Simulation summary

crystal, symmetry, system, method, remark, result
gas-phase reaction AlH2(NiPr2) → AlH3 + iPrN=CMe2, -, -, ωB97M(2)//PBE0-D3(BJ), not checked against measurements; the saddle lies below the separated products, activation enthalpy at 298 K (one step) 129.3 kJ/mol
PtAl, P213, "free-standing 1.22 nm thick (100) film, 10 atomic layers, both faces Al/Pt-terminated and cut 0.92 Å above the next Al/Pt layer, 300 K, current along the less conductive in-plane <100> axis", PBEsol on rescaled r2SCAN geometries, not checked against measurements, ballistic conductance per width (Fermi level shifted by -0.2 eV) 4.74 G₀/nm; ballistic conductance per width (Fermi level shifted by -0.1 eV) 4.74 G₀/nm; ballistic conductance per width (Fermi level shifted by +0.1 eV) 5.67 G₀/nm; ballistic conductance per width (Fermi level shifted by +0.2 eV) 5.37 G₀/nm
bare Mo(110), -, "MoO2Cl2 adsorbed on a full inhibitor layer of ethanethiol (bound by EtSH → C2H5S* + ½ H2; 5.9 per nm²), less one molecule per cell,, 1.54 nm² cell", rev-vdW-DF2//r2SCAN+rVV10, "not checked against measurements; it binds more strongly between the inhibitors; the adsorbed precursor is ionized, so this holds only at about one per cell", molecular adsorption energy (negative if bound) -0.89 eV
"amorphous mixed oxide of indium, gallium and zinc in the atomic proportions 2:1:1", -, "O atom (bonded to 1 In and 2 Ga; 2.60 Å from the defect) at an O vacancy holding one H (charge -1; as H on metal; the missing O was bonded to 1 In, 1 Ga and 1 Zn; nearest metals In at 2.2 Å, In at 2.6 Å, Ga at 3.3 Å, Zn at 3.6 Å and Ga at 3.8 Å)", HSE06 on r2SCAN geometries, "such values missed their lab check; a learned potential made the glass; it may ionize in a larger cell; metals trap two of the electrons, and in HSE06 such forms are almost never as stable as charge +1; includes a lasting rearrangement of the glass", quadrupole coupling C_Q of ¹⁷O 4.91 MHz
"amorphous mixed oxide of indium, gallium and zinc in the atomic proportions 1:3:2", -, "In atom (neighbours O at 2.09, 2.17, 2.21 and 2.30 Å; H at 1.80 Å; nearest metal Zn at 3.01 Å; 1.8 Å from the defect) at interstitial H (charge -1; as H on metal; nearest metals In at 1.8 Å, Zn at 2.2 Å, Zn at 2.9 Å, Zn at 2.9 Å and Ga at 3.1 Å)", HSE06 ΔSCF on r2SCAN geometries, "not checked against measurements; a learned potential made the glass; usually not the lowest form at this charge; includes a lasting rearrangement of the glass; without the cell's charged background, about 0.2 eV higher per unit of positive charge", core-level In 3d binding-energy shift (relative to its element's mean in the defect-free film) 0.22 eV
(0001)-oriented graphite, -, "one impact of a neutral 14 eV Ar atom, polar angle of incidence 45°, impact parameters of 2.00 Å and 1.01 Å with respect to two first-layer C atoms, surface temperature 0 K, depth counted downward from the top host atom", r2SCAN molecular dynamics, "one trajectory, not a mean", kinetic energy of the projectile (at 45.6 fs) 5.87 eV; kinetic energy of the projectile (at 57.7 fs) 6.14 eV; kinetic energy of the projectile (at 69.6 fs) 6.21 eV; kinetic energy of the projectile (at 81.5 fs) 6.31 eV; kinetic energy of the projectile (at 93.2 fs) 6.33 eV; kinetic energy of the projectile (at 105 fs) 6.33 eV
Al_Ru substitutional defect at the coincidence-site interface of RuAl(110) and cubic (3C) SiC(111) with Si termination, -, "antisite areal density 1/1.64 nm⁻², 13:20 coincidence-site supercell, twisted by 16.1°, with 0.8% and -1.3% strain on SiC", DFT-r2SCAN, "this method missed its lab check; an idealized interface, with no sites tried inside the SiC; the host has moments that may be an artifact; includes a transfer of charge that parted faces wouldn't have", Rice-Wang change in the work of separation per antisite atom (negative if embrittling) (antisite atom on the SiC fracture surface) 0.59 eV; change in the work of separation per area (antisite atom on the SiC fracture surface) 0.06 J/m²
In2O3 (Ia-3) with Sb on 3.12% of the In sites (9.5×10²⁰ cm⁻³), -, "periodic array of neutral dopants, site beside 6 O, at the undoped r2SCAN lattice, site symmetry -3, no spin-orbit coupling", TASK on r2SCAN geometries, "not checked against measurements; another form is close in energy, and other methods may prefer it; its carriers just fill a band of the ordered array, and might be free in a random alloy", "dopant scattering potential for electrons (rms matrix element times cell volume, between states 0.62 Å⁻¹ apart and 1.21 eV from the band edge) 210 eV Å³"